NaNi2O4 (C2/m) (no spin) was studied in r2SCAN, where its ΔHf equals -1.20 eV per atom.
Within PBE, GdYN2 (R-3m) is found to have a mean atomic volume of 15.1 Å³/atom.